Computed values

compound  system  functional  remark  Arrhenius activation energy at 250 °C, relative to the adsorbed state [eV]  log10[k(250 °C)/s⁻¹] for the adsorbed precursor state reacting  log10 of the back-reaction rate constant in s⁻¹ at 250 °C  log10 of the reaction probability at 250 °C
bare Ru(0001) slab  reaction HfCp(OMe)3 → C8H13HfO3* + H* (by C-H scission; HfCp(OMe)3 = (cyclopentadienyl)trimethoxohafnium), cell footprint 1.01 nm², gas pressure set to 10 Pa  transition-state theory on optB88-vdW//r²SCAN+rVV10  r2SCAN+rVV10 missed its lab check on sticking probabilities; crowded by its periodic images  0.49  8.2  8.1  0.0